Relaxed structures from a DFT study of N on C's site at the Si core of the 90° Shockley partial in SiC (F-43m)

They can include metastable forms and reference structures, such as a clean host or a free molecule. Learned potentials proposed many of the starting structures, and made any amorphous part.

The defect in the dipole's cell (C287NSi288, charge +1), relaxed in r2SCAN:
576
Lattice="15.0888 -15.1411 0.0158 16.9147 15.1411 -0.0209 0 0 12.3218" pbc="T T T"
Si 17.46 -12.283 0.012
C 12.055 -10.414 0.01
Si 13.835 -9.777 0.01
C 8.443 -7.879 0.016
C 13.824 -7.883 0.006
Si 15.608 -7.254 0.006
C 15.646 -5.364 0.005
C 20.928 -5.383 0.005
Si 22.701 -4.786 0.022
Si 6.6 -4.694 0.01
Si 17.433 -4.735 0.003
C 22.753 -2.902 0.024
C 27.845 -2.917 0.007
C 6.524 -2.796 0.003
C 12.195 -2.823 0.001
C 17.539 -2.847 0.001
Si 2.873 -2.197 0.012
Si 14.035 -2.198 0.003
C 2.618 -0.306 0.03
C 14.293 -0.314 0.004
Si 0.808 0.32 0.003
Si 6.053 0.36 0.018
C 16.276 2.211 -0.002
C 27.269 2.159 0.005
Si 18.08 2.843 -0.006
Si 29.043 2.83 -0.007
Si 12.822 2.898 -0.001
C 18.153 4.734 0
C 23.549 4.684 0.028
C 12.865 4.763 0.005
Si 25.351 5.332 0.004
Si 14.63 5.378 0.002
Si 19.95 5.355 0.005
C 9.34 7.242 -0.003
C 14.635 7.255 0.005
C 19.966 7.255 0.002
Si 11.106 7.853 0.02
Si 16.4 7.888 0
Si 21.755 7.888 0.006
C 11.082 9.714 0.047
C 16.363 9.775 -0.004
C 21.731 9.793 -0.004
Si 12.828 10.355 0.005
Si 18.127 10.409 -0.007
C 18.031 12.3 -0.015
Si 14.47 12.907 -0.018
Si 10.916 0.498 0.138
Si 23.544 2.757 0.065
Si 24.523 -2.323 0.17
C 25.057 -0.5 0.606
Si 8.814 0.504 1.163
C 26.591 -0.493 1.316
C 9.409 -2.729 1.447
C 13.056 -12.935 1.545
Si 14.816 -12.295 1.549
C 14.741 -10.407 1.547
C 20.034 -10.368 1.529
Si 16.506 -9.771 1.547
C 11.131 -7.885 1.547
C 16.494 -7.886 1.544
C 21.777 -7.882 1.538
Si 12.93 -7.253 1.548
Si 18.263 -7.253 1.543
C 12.967 -5.352 1.548
C 18.295 -5.373 1.542
C 7.549 -5.293 1.546
Si 20.068 -4.753 1.545
Si 9.367 -4.661 1.507
Si 14.773 -4.73 1.546
C 20.151 -2.871 1.539
C 14.88 -2.837 1.548
Si 11.34 -2.152 1.526
Si 16.698 -2.205 1.54
C 22.172 -0.382 1.489
C 16.936 -0.319 1.527
Si 18.762 0.311 1.498
Si 30.172 0.312 1.51
C 3.264 2.228 1.531
C 13.643 2.22 1.54
C 18.96 2.199 1.528
C 8.446 2.318 1.465
Si 15.424 2.85 1.54
Si 20.795 2.805 1.533
Si 4.98 2.907 1.518
Si 10.201 2.948 1.525
C 15.494 4.737 1.542
C 20.846 4.71 1.543
C 26.244 4.668 1.539
C 10.219 4.795 1.538
Si 6.699 5.407 1.51
Si 11.991 5.382 1.545
Si 17.275 5.368 1.541
C 17.29 7.26 1.541
C 22.667 7.255 1.549
Si 13.749 7.873 1.547
Si 19.071 7.891 1.54
C 13.714 9.75 1.548
C 19.041 9.788 1.536
Si 15.462 10.395 1.536
Si 20.82 10.43 1.535
C 15.371 12.281 1.524
Si 17.108 12.93 1.523
C 16.888 14.822 1.517
Si 11.131 -9.803 1.552
Si 23.548 -7.291 1.551
Si 7.544 -7.23 1.558
C 23.543 -5.446 1.559
Si 25.293 -4.837 1.625
C 3.825 -2.811 1.555
Si 21.925 -2.272 1.553
Si 26.965 -2.329 1.555
Si 5.609 -2.145 1.568
C 5.337 -0.254 1.61
C 11.755 -0.298 1.589
Si 3.479 0.342 1.563
Si 13.501 0.328 1.559
Si 26.269 2.728 1.552
Si 22.654 5.33 1.567
C 11.989 7.243 1.556
C 25.264 -2.995 1.715
C 24.385 2.109 1.656
Si 23.92 0.233 1.869
C 9.089 -0.276 2.89
Si 8.6 -2.105 3.02
C 29.279 -0.335 3.011
Si 21.341 0.269 3.019
Si 27.401 0.265 2.963
Si 7.579 2.95 3.015
C 7.581 4.802 3.042
C 15.718 -12.927 3.088
Si 17.464 -12.285 3.092
C 12.053 -10.421 3.088
C 17.398 -10.403 3.087
Si 13.835 -9.782 3.087
Si 19.149 -9.759 3.081
C 8.442 -7.881 3.096
C 13.825 -7.888 3.086
C 19.134 -7.89 3.082
Si 15.609 -7.257 3.085
Si 20.897 -7.272 3.08
Si 10.236 -7.23 3.083
C 15.647 -5.368 3.084
C 20.905 -5.417 3.085
C 10.257 -5.3 3.07
Si 22.671 -4.845 3.092
Si 12.081 -4.704 3.087
Si 17.433 -4.737 3.083
Si 6.651 -4.638 3.093
C 22.677 -3.02 3.089
C 17.537 -2.851 3.08
C 27.849 -2.903 3.102
C 12.164 -2.804 3.096
C 6.645 -2.666 3.091
Si 2.865 -2.199 3.088
Si 14.025 -2.191 3.091
Si 19.327 -2.224 3.077
C 2.624 -0.306 3.086
C 14.295 -0.308 3.112
C 19.547 -0.336 3.056
Si 0.821 0.322 3.07
Si 10.864 0.347 3.091
Si 16.105 0.323 3.086
C 11.012 2.237 3.06
C 16.282 2.211 3.078
C 21.658 2.157 3.096
C 27.246 2.165 3.064
C 5.824 2.35 3.068
Si 18.086 2.841 3.073
Si 29.034 2.82 3.06
Si 12.789 2.855 3.076
C 12.845 4.735 3.083
C 18.158 4.735 3.078
C 23.546 4.683 3.128
Si 25.352 5.329 3.086
Si 9.345 5.402 3.074
Si 14.619 5.363 3.082
Si 19.956 5.358 3.082
C 14.629 7.244 3.085
C 9.339 7.253 3.082
C 19.976 7.265 3.08
Si 11.109 7.848 3.102
Si 16.396 7.882 3.081
Si 21.771 7.905 3.085
C 11.091 9.7 3.129
C 16.36 9.77 3.076
C 21.762 9.831 3.075
Si 12.827 10.359 3.094
Si 18.123 10.406 3.073
C 18.025 12.297 3.064
Si 14.465 12.917 3.056
Si 6.015 0.499 3.215
Si 23.533 2.758 3.185
Si 24.357 -2.347 3.267
C 23.845 -0.513 3.732
Si 8.107 0.509 4.248
C 22.305 -0.502 4.405
C 26.734 -0.38 4.547
C 13.042 -12.938 4.623
Si 14.811 -12.3 4.628
C 14.737 -10.41 4.629
C 20.032 -10.365 4.632
Si 11.149 -9.78 4.629
Si 16.504 -9.774 4.627
C 11.141 -7.872 4.623
C 16.491 -7.889 4.627
C 21.779 -7.881 4.621
Si 18.26 -7.257 4.623
Si 23.549 -7.281 4.637
Si 7.543 -7.231 4.637
Si 12.935 -7.248 4.624
C 12.972 -5.352 4.621
C 18.289 -5.38 4.625
C 23.545 -5.429 4.645
C 7.548 -5.297 4.633
Si 20.062 -4.767 4.623
Si 9.364 -4.663 4.622
Si 14.776 -4.73 4.623
C 20.136 -2.894 4.621
C 3.807 -2.829 4.623
C 14.886 -2.842 4.624
C 9.401 -2.733 4.618
Si 21.907 -2.329 4.611
Si 26.96 -2.272 4.632
Si 16.7 -2.206 4.621
Si 5.574 -2.146 4.628
C 16.939 -0.32 4.621
Si 3.417 0.335 4.645
Si 13.437 0.34 4.648
Si 18.743 0.314 4.603
Si 30.152 0.309 4.57
C 3.257 2.229 4.624
C 13.631 2.221 4.622
C 18.948 2.204 4.617
C 8.436 2.32 4.55
Si 15.421 2.847 4.618
Si 20.775 2.819 4.621
Si 26.34 2.808 4.637
Si 4.976 2.912 4.618
Si 10.194 2.903 4.597
C 15.491 4.734 4.622
C 20.839 4.721 4.627
C 26.28 4.713 4.621
C 10.215 4.767 4.609
Si 22.647 5.341 4.649
Si 6.701 5.404 4.591
Si 11.985 5.371 4.625
Si 17.274 5.365 4.619
C 11.987 7.235 4.638
C 17.289 7.256 4.62
C 22.664 7.261 4.63
Si 13.748 7.867 4.627
Si 19.069 7.886 4.62
C 13.716 9.742 4.627
C 19.036 9.781 4.613
Si 15.462 10.396 4.615
Si 20.814 10.421 4.613
C 15.37 12.286 4.602
Si 17.109 12.931 4.601
C 16.89 14.825 4.584
Si 25.302 -4.825 4.683
C 25.278 -2.975 4.74
Si 11.296 -2.155 4.651
C 5.162 -0.28 4.683
C 11.571 -0.269 4.695
C 24.558 2.143 4.741
Si 24.988 0.26 4.954
C 7.824 -0.283 5.96
Si 21.514 0.26 6.048
Si 8.321 -2.14 6.092
C 19.634 -0.339 6.103
C 29.361 -0.339 6.125
Si 27.566 0.264 6.081
C 21.69 2.158 6.138
Si 7.59 2.939 6.097
C 7.58 4.79 6.127
Si 9.347 5.389 6.146
C 18.031 12.3 6.146
Si 14.47 12.907 6.143
C 15.717 -12.927 6.175
Si 17.461 -12.283 6.172
C 12.055 -10.414 6.171
C 17.398 -10.399 6.171
Si 13.835 -9.777 6.17
Si 19.148 -9.746 6.162
C 8.443 -7.879 6.177
C 13.824 -7.883 6.167
C 19.141 -7.877 6.168
Si 15.608 -7.254 6.166
Si 20.908 -7.254 6.161
Si 10.241 -7.24 6.164
C 15.646 -5.364 6.166
C 20.928 -5.383 6.167
C 10.272 -5.326 6.15
Si 22.701 -4.786 6.183
Si 6.599 -4.693 6.173
Si 12.091 -4.716 6.162
Si 17.433 -4.735 6.164
C 22.753 -2.902 6.185
C 27.845 -2.917 6.168
C 6.523 -2.796 6.169
C 12.195 -2.823 6.16
C 17.539 -2.847 6.162
Si 2.873 -2.196 6.171
Si 14.035 -2.198 6.163
Si 19.338 -2.221 6.153
C 2.616 -0.306 6.193
C 14.292 -0.314 6.164
Si 0.807 0.32 6.165
Si 16.093 0.322 6.152
Si 6.054 0.359 6.171
C 16.276 2.211 6.159
C 27.269 2.159 6.166
C 5.878 2.256 6.161
C 11.062 2.346 6.157
Si 18.079 2.843 6.155
Si 23.544 2.757 6.226
Si 29.043 2.83 6.154
Si 12.821 2.899 6.162
C 18.153 4.734 6.162
C 23.549 4.684 6.189
C 12.864 4.764 6.167
Si 25.351 5.332 6.165
Si 14.629 5.378 6.164
Si 19.95 5.355 6.165
C 9.34 7.241 6.158
C 14.635 7.255 6.167
C 19.966 7.255 6.163
Si 11.105 7.853 6.18
Si 16.4 7.888 6.161
Si 21.755 7.888 6.167
C 11.081 9.714 6.208
C 16.363 9.775 6.157
C 21.731 9.793 6.157
Si 12.828 10.355 6.166
Si 18.127 10.409 6.153
Si 24.523 -2.324 6.331
Si 10.914 0.5 6.299
C 25.057 -0.5 6.767
Si 8.815 0.497 7.325
C 26.59 -0.494 7.477
C 9.41 -2.729 7.609
C 22.172 -0.382 7.65
C 8.425 2.311 7.635
C 13.054 -12.935 7.707
Si 14.812 -12.294 7.711
C 14.739 -10.406 7.709
C 20.04 -10.383 7.705
Si 11.131 -9.803 7.712
Si 16.502 -9.768 7.707
C 11.131 -7.885 7.707
C 16.492 -7.885 7.706
C 21.776 -7.885 7.699
Si 12.93 -7.253 7.708
Si 18.261 -7.25 7.705
Si 23.548 -7.293 7.71
Si 7.545 -7.23 7.72
C 12.967 -5.352 7.708
C 18.294 -5.371 7.705
C 23.542 -5.448 7.72
C 7.55 -5.293 7.708
Si 20.068 -4.753 7.706
Si 9.368 -4.661 7.669
Si 14.773 -4.73 7.707
C 20.15 -2.871 7.701
C 3.828 -2.804 7.716
C 14.88 -2.837 7.708
Si 21.925 -2.272 7.714
Si 26.965 -2.33 7.715
Si 11.341 -2.153 7.687
Si 16.698 -2.205 7.7
Si 5.612 -2.141 7.732
C 16.936 -0.319 7.687
Si 3.471 0.338 7.725
Si 13.501 0.328 7.72
Si 18.762 0.311 7.659
Si 30.17 0.311 7.672
C 3.279 2.228 7.711
C 13.644 2.219 7.702
C 18.96 2.199 7.689
Si 26.269 2.728 7.713
Si 15.425 2.85 7.701
Si 20.795 2.805 7.694
Si 4.977 2.908 7.662
Si 10.197 2.945 7.69
C 15.494 4.737 7.703
C 20.846 4.711 7.704
C 26.244 4.668 7.7
C 10.214 4.792 7.7
Si 22.654 5.33 7.728
Si 6.701 5.406 7.663
Si 11.989 5.38 7.706
Si 17.275 5.368 7.702
C 11.987 7.241 7.718
C 17.29 7.26 7.702
C 22.667 7.255 7.71
Si 13.747 7.872 7.708
Si 19.071 7.892 7.701
C 13.713 9.748 7.71
C 19.042 9.791 7.697
Si 15.462 10.394 7.697
Si 20.822 10.433 7.696
C 15.37 12.28 7.685
Si 17.107 12.929 7.684
C 16.886 14.821 7.679
Si 25.292 -4.838 7.786
C 11.754 -0.299 7.75
C 5.336 -0.229 7.781
C 24.384 2.108 7.817
C 25.263 -2.996 7.876
Si 23.92 0.233 8.03
C 9.087 -0.275 9.056
Si 27.4 0.265 9.124
C 15.717 -12.927 9.249
C 12.051 -10.421 9.249
C 17.395 -10.401 9.248
Si 13.832 -9.781 9.248
Si 19.143 -9.757 9.241
C 13.824 -7.887 9.247
C 19.134 -7.892 9.243
Si 15.607 -7.255 9.246
Si 20.896 -7.273 9.241
Si 10.237 -7.231 9.244
C 15.647 -5.367 9.245
C 20.904 -5.419 9.246
C 10.257 -5.301 9.231
Si 12.082 -4.704 9.247
Si 17.432 -4.735 9.244
C 17.536 -2.849 9.241
Si 2.863 -2.2 9.249
Si 19.327 -2.224 9.238
Si 8.605 -2.107 9.183
C 2.619 -0.307 9.247
C 19.547 -0.336 9.217
C 29.277 -0.336 9.172
Si 0.815 0.321 9.231
Si 16.106 0.323 9.246
Si 21.341 0.269 9.179
C 11.009 2.236 9.222
C 16.284 2.211 9.239
C 27.244 2.164 9.225
N 5.826 2.356 9.231
Si 18.087 2.841 9.234
Si 29.031 2.82 9.221
Si 12.79 2.855 9.237
Si 7.597 2.951 9.175
C 12.844 4.734 9.244
C 18.159 4.736 9.239
C 7.564 4.786 9.203
Si 25.352 5.329 9.247
Si 9.344 5.396 9.235
Si 14.619 5.363 9.243
Si 19.957 5.358 9.243
C 9.333 7.246 9.243
C 14.628 7.244 9.246
C 19.977 7.266 9.241
Si 16.396 7.882 9.242
Si 21.771 7.905 9.246
C 16.36 9.77 9.237
C 21.763 9.834 9.236
Si 18.123 10.406 9.234
C 18.025 12.296 9.225
Si 14.464 12.916 9.217
Si 17.455 -12.28 9.253
C 8.442 -7.882 9.257
Si 22.67 -4.845 9.253
Si 6.653 -4.639 9.254
C 22.676 -3.021 9.25
C 27.847 -2.904 9.263
C 12.165 -2.805 9.257
C 6.648 -2.66 9.253
Si 14.026 -2.192 9.251
C 14.296 -0.308 9.272
Si 10.866 0.345 9.253
C 21.658 2.157 9.257
Si 23.533 2.758 9.346
C 23.546 4.683 9.289
Si 11.107 7.845 9.263
C 11.089 9.696 9.29
Si 12.826 10.357 9.255
Si 24.357 -2.348 9.428
Si 6.026 0.49 9.374
C 23.844 -0.514 9.893
Si 8.116 0.518 10.411
C 22.305 -0.503 10.565
C 26.733 -0.38 10.709
Si 30.15 0.309 10.731
C 8.421 2.33 10.705
C 16.888 14.824 10.745
C 13.039 -12.938 10.783
Si 14.806 -12.3 10.788
C 14.735 -10.41 10.789
C 20.038 -10.379 10.777
Si 11.149 -9.78 10.79
Si 16.5 -9.772 10.789
C 11.14 -7.872 10.784
C 16.489 -7.888 10.787
C 21.778 -7.883 10.781
Si 18.258 -7.255 10.783
Si 23.548 -7.282 10.8
Si 7.543 -7.232 10.798
Si 12.935 -7.248 10.786
C 12.972 -5.352 10.783
C 18.288 -5.378 10.785
C 23.544 -5.431 10.805
C 7.549 -5.297 10.793
Si 20.061 -4.767 10.784
Si 25.301 -4.826 10.845
Si 9.366 -4.665 10.784
Si 14.776 -4.73 10.785
C 20.136 -2.894 10.782
C 3.809 -2.824 10.784
C 14.886 -2.842 10.785
C 9.404 -2.734 10.78
Si 21.907 -2.329 10.772
Si 26.959 -2.272 10.793
Si 11.299 -2.156 10.812
Si 16.7 -2.205 10.782
Si 5.577 -2.146 10.785
C 5.164 -0.261 10.83
C 16.939 -0.32 10.782
Si 3.41 0.329 10.803
Si 13.439 0.339 10.808
Si 18.743 0.315 10.764
C 3.27 2.227 10.767
C 13.633 2.221 10.781
C 18.948 2.205 10.778
Si 15.423 2.847 10.778
Si 20.775 2.82 10.782
Si 26.339 2.808 10.798
Si 4.968 2.915 10.799
Si 10.196 2.906 10.758
C 15.492 4.734 10.782
C 20.839 4.721 10.788
C 26.279 4.713 10.783
C 10.212 4.767 10.77
Si 22.647 5.341 10.81
Si 6.703 5.405 10.76
Si 11.985 5.371 10.787
Si 17.275 5.365 10.78
C 11.985 7.235 10.799
C 17.289 7.256 10.781
C 22.664 7.261 10.791
Si 13.748 7.867 10.788
Si 19.07 7.887 10.781
C 13.715 9.741 10.788
C 19.038 9.783 10.774
Si 15.461 10.395 10.776
Si 20.815 10.423 10.775
C 15.369 12.286 10.763
Si 17.108 12.93 10.763
C 25.278 -2.975 10.901
C 11.574 -0.27 10.855
C 24.558 2.142 10.902
Si 24.988 0.259 11.115
C 7.822 -0.278 12.111
Si 21.514 0.26 12.209
Si 27.566 0.264 12.242
C 15.716 -12.927 12.326
C 17.398 -10.4 12.326
Si 19.148 -9.746 12.325
C 19.141 -7.877 12.32
Si 20.908 -7.253 12.323
Si 10.241 -7.24 12.325
C 10.272 -5.327 12.312
Si 12.091 -4.716 12.323
Si 19.338 -2.221 12.314
Si 8.322 -2.14 12.252
C 19.634 -0.339 12.263
C 29.361 -0.339 12.287
Si 16.094 0.322 12.313
C 21.69 2.158 12.299
C 5.879 2.257 12.287
C 11.064 2.344 12.312
Si 7.591 2.943 12.27
C 7.579 4.793 12.29
Si 9.348 5.391 12.311
